formula  space group  system  method  result
AsGaSZn  R3m  -  DD-r2SCANH with spin-orbit coupling  calculated energy gap 1.80 eV
CdZn3O4  P3m1  -  r2SCAN  aa component of the lattice thermal conductivity tensor at 300 K (BTE with r2SCAN force constants) 15.33 W/m-K; κL along b at 300 K (r2SCAN, phonon BTE) 15.33 W/m-K; lattice thermal conductivity κL in the c direction at 300 K from the phonon BTE with the r2SCAN functional 7.17 W/m-K; MFP below which phonons contribute 50% of κ_lat at 300 K (r²SCAN, BTE) 29.8 nm; average LTC at 300 K excluding isotope scattering, from r2SCAN Boltzmann transport calculations 13.37 W/m-K; fractional four-phonon contribution to the inverse lifetime of heat-carrying phonons at 300 K from Boltzmann transport theory at the r2SCAN level 16.0 %
HfVSi  I4/mmm  -  r2SCAN  mass per unit volume 8.95 g/cm³; signed distance to the hull of all other phases (positive above) 18 meV per atom; cohesive energy of the solid 6.00 eV atom⁻¹; DOS at the Fermi level 0.41 per eV per atom
Ga2AlN3  Cmc21  -  DD-r2SCANH with spin-orbit coupling  DD-r2SCANH minimum direct gap minus fundamental gap 0.00 eV
inverse spinel In2MgO4  Imma  -  r2SCAN+rVV10  maximum acousto-optic figure of merit M2 for longitudinal waves 2.30 10⁻¹⁵ s³/kg; max. Brillouin FOM (n⁷p²/ρv) 62.2 10⁻⁹ m² s/kg; pressure dependence of the mean index of refraction d⟨n⟩/dP -3.42 10⁻³ per GPa; stress-optical constant C_max 5.25 per TPa
RuZn5  P-62m  -  r2SCAN  bulk resistivity at room temperature 17.0 μΩ cm
wurtzite GaN  P63mc  -  perturbation theory (r2SCAN)  ε∞ (AMSET input) 5.4
CuF4Pd  C2/m  (2 2 -1)-oriented surface  r2SCAN  surface energy 0.69 J/m2